Computed values

crystal & symmetry & system & method & remark & a$_{iso}$(²⁷Al) [MHz] & ²⁷Al anisotropic hyperfine constant b (A∥ = a + 2b) [MHz] \\
\hline
wurtzite AlN & P63mc & C on N's site next to Zn on Al's site, charge -1, spin 1/2, about C3v symmetry, nucleus: Al with 4 N at 1.85 to 1.90 Å, 3.74 Å from the atom with the most spin, mean of 6 alike & PBEsol on HSE06 geometries & the isotropic part lacks core polarization & -1.38 & 0.31 \\
alpha-Al2O3 & R-3c & C on Al's site next to Ca on Al's site, charge +1, spin 1/2, about C1 symmetry, nucleus: Al with 6 O at 1.84 to 1.97 Å, 3.85 Å from the atom with the most spin & PBEsol on HSE06 geometries & a lower, rearranged state exists; the isotropic part lacks core polarization & 10.1 & 3.75 \\